HISS predicts that fluorine incorporated in place of oxygen in a low-density amorphous InGaZnO4 network (mass density 5.53 g/cm³) (at an O site originally bonded to Ga at 1.86 Å, Zn at 1.94 Å, In at 2.32 Å, In at 2.40 Å) (remark: a learned potential made the glass; not checked against measurements; one site in one model) has a Fermi level, counted upwards from the conduction band minimum, at which the ion takes two electrons and parts into a neutral O vacancy and a distant ion (charge +1) of 0.24 eV.